DFT results

compound; symmetry; case; functional; remark; result
CuGa2AsS2; I-4m2, no. 119; -; r²SCAN; -; volume 20 Å³ per atom
PdNi; Pm-3m; -; PBEsol; doubtful: the cell is unstable against strain in DFT; "c11 171.5 GPa; c12 204.6 GPa; c44 136.0 GPa"
Sc2InYN4; Cmmm, no. 65; -; rMS-RPBEl; -; volume 13 Å³ per atom
RhSn; P63/mmc; -; PBEsol; -; "DOS near E_F (about ±0.2 eV) 0.373 states/eV per atom; ⟨v_F⟩ 7.798 10⁵ m/s; free-carrier plasma energy averaged over all directions 6.120 eV; intraband plasma frequency ω_p (E ∥ ab) 6.902 eV; direction-averaged ρλ 11.44 10⁻¹⁶ Ω m²; ρ_0λ within the basal plane 9.156 10⁻¹⁶ Ω m²"
PtZn2In; I-4m2, no. 119; -; r²SCAN; -; "phonon resistivity ρ_ph perpendicular to c at T = 300 K 7.876 μΩ cm; phonon contribution to the c-axis resistivity at 300 K 15.73 μΩ cm; electron-phonon interaction constant lambda 0.291; mean free path of electrons at 300 K 17.10 nm"
AgLiSn2Br6; R3, no. 146; at the lattice parameters of NaLiSn2Br6; HSE06; -; calculated energy band gap 3.7 eV
Hf3TaC2N2; Cmmm; -; LDA; -; enthalpy of formation -1.5 eV per atom
GeSi5C2; Pmm2, no. 25; -; HSE06; doubtful; calculated energy band gap 0.2 eV
BaSrTiSe4; P21/m, no. 11; -; WC; doubtful: it includes the strain energy of another functional's geometry; enthalpy of formation -1.6 eV per atom
Cu2GaAsSe4; I-42m, no. 121; -; PBEsol; without LO-TO splitting; top zone-centre optical mode 230 1/cm
fluorite-type barium chloride; -; -; r²SCAN; -; "orientation-averaged phonon thermal conductivity at 300 K 3.215 W/(m K); average κ_L at 300 K (isotopically pure) 3.251 W/(m K)"
TaMo2; P4/mmm, no. 123; -; r²SCAN+SOC; -; volume 16 Å³ per atom
Rb4STe; R-3m; -; PBEsol0; -; calculated lowest direct bandgap 3.365 eV
Au2GaSb; R3m, no. 160; -; HSE06; -; "DOS near E_F (about ±0.2 eV) 0.308 states/eV per atom; ⟨v_F⟩ 11.34 10⁵ m/s"
TaIr5; C2/m; -; MACE-MPA-0 (machine-learned potential); without LO-TO splitting; top zone-centre optical mode 152 1/cm
Hf3AlN2; Immm, no. 71; -; vdW-DF3-opt2; doubtful: it includes the strain energy of another functional's geometry; enthalpy of formation -1.0 eV per atom